Calculated properties

According to DFT-PBEsol, Ca2Cu2ZnO2S2 (space group I4/mmm) (-1.5% biaxial strain in the (100) plane) has a mean electron mass of 0.23 m_e.
According to DFT (r2SCAN), FePtAl2 intermetallic (space group P4/mmm) has a density of states within about 0.2 eV of the Fermi level of 0.205 states/eV per atom, a mean Fermi velocity of 6.153 10⁵ m/s, a shear modulus (Hill average) of 100.6 GPa, a Young's modulus (Hill average) of 259.2 GPa, an elastic constant C11 of 280.1 GPa and an elastic constant C12 of 179.0 GPa.
At the RPA@r²SCAN level, calcium copper oxide (Ca3Cu2O5) (space group Immm) shows an energy of formation of -2.2 eV/atom.
At the BEEF-vdW level, Pb4SO7 (space group R3) (remark: doubtful: it includes the strain energy of another functional's geometry) shows an energy of formation of -0.6 eV/atom. As measured, Pb4SO7 (phase not stated) has a formation enthalpy of -403 kcal/mol (298 K).